Simulation summary

DFT (r2SCAN) run on KPdHfF7 [Pnna] finished: abs(m_spin) on Pd (SOC) = 1.43 μ_B